First-principles data

crystal & symmetry & system & theory & remark & net spin moment of the cell [μB] & largest spin moment on one atom [μB] \\
\hline
trigonal Ga4Al4As5Sb3 & P3m1, No. 156 & Sn_Ga (site 2 of 4), 1 out of 12 & MN15 & doubtful & 0.000 & 0.000 \\
tetragonal Al7P2As5 & I-4m2, No. 119 & Al_As (q = 0) (site 2 of 3), 70 atoms per supercell & r²SCAN & - & 2 & 0.364 \\